Calculated properties

Tl2RuCl2Br4 (C2/m, No. 12), (010) plane strained biaxially by -0.75% / DFT (PBEsol) / computed band gap 0.00 eV
TaCo (P4/mmm, No. 123) / r2SCAN+SOC (remark: not the ground state) / total magnetic moment per atom 0.92 μB/atom
Ni3Si4 (C2/m, No. 12), (010) plane strained biaxially by +2.4% / SevenNet-l3i5 (machine-learned potential) / total energy per atom referenced to zero strain 6.527 meV/atom / average in-plane stress (σxx + σyy)/2 (tensile > 0) 3.252 GPa
cochromite (CoCr2O4) / r2SCAN meta-GGA (remark: not the ground state) / max. atomic spin moment ms 2.930 μB